DFT results

GGA-PBE predicts that fcc Ag has an elastic constant C44 of 43.56 GPa. Measurements on Ag (Fm-3m) find a C44 of 46.1 GPa (single crystal).